Mg6In2N in P4/mmm
functional: r²SCAN
remark: doubtful: the average over energy may be far from the value at the Fermi level itself, and can even change the other way
density of states N(E) averaged over approximately E_F ± 0.2 eV: 0.293 states/eV per atom